Crystal & Functional & Shear modulus [GPa] & Young modulus [GPa] & experimental value \\
\hline
C2/c clinoferrosilite (ferrous metasilicate) & r²SCAN+U & 40 & 104 & FeSiO3 (ferrosilite): shear modulus = 52 GPa (298 K, polycrystalline average) \\